Calculated properties

When K3ErTm2Se6 [C2/m, monoclinic] is calculated with r2SCAN+rVV10, the average electron effective mass is 0.50 m₀.